Simulation summary

Compound & Symmetry & Method & Result \\
\hline
monoclinic Cs₂Cu₃ZrF₁₂ & #11 & r2SCAN meta-GGA & crystallographic density Dx 4.54 g/cm^3; energy above the convex hull of competing phases -1 meV/atom; cohesive energy of the solid 4.39 eV per atom \\
rhombohedral Ag₂TiBr₆ & #148 & r²SCAN+rVV10 & crystallographic density Dx 5.12 g/cm^3; cohesive energy of the solid 3.13 eV per atom \\
monoclinic rubidium monoxide & #14 & r2SCAN meta-GGA & net magnetic moment μ 0.00 μ_B/atom \\
trigonal KCoO₂ & #164 & r²SCAN+U & enthalpy of formation -1.32 eV per atom \\
orthorhombic SiAs₂O₅ & #18 & DFT (PBE) & net magnetic moment μ 0.00 μ_B/atom \\
hexagonal TiCr₂ & #191 & r2SCAN meta-GGA & enthalpy of formation 0.30 eV per atom \\
tetragonal Lu₂Pt₂Pb & #127 & DFT (PBE) & net magnetic moment μ 0.00 μ_B/atom \\
tetragonal Ca₅Al₂S₈ & #81 & r2SCAN meta-GGA & V/N 24.0 Å³/atom \\
K4PdSn4 & I-4 & HSE06 hybrid DFT & computed direct band gap 0.79 eV \\
tetragonal NaTiO₂ & #141 & r2SCAN meta-GGA & net magnetic moment μ 0.00 μ_B/atom \\
Ni6AlSi2 & P-62m & DFT (PBE) & enthalpy of formation -0.49 eV per atom \\
TiTa2Os4IrB2 & P4/mbm & DFT (PBE) & crystallographic density Dx 17.14 g/cm^3; energy above the convex hull of competing phases 28 meV/atom; cohesive energy of the solid 8.02 eV per atom; DOS at the Fermi level 0.23 per eV per atom \\